Calculations on 2-atom Cu cluster supported on α-cristobalite SiO2(101) with a single-silanol density of 4.9 nm⁻² (adsorbed without reacting with the surface) with rev-vdW-DF2 (remark: the same calculation in r2SCAN+rVV10 missed its lab check; may include a change of the surface itself) yield an energy of the heaped or upright form less the flat-lying form of -0.07 eV.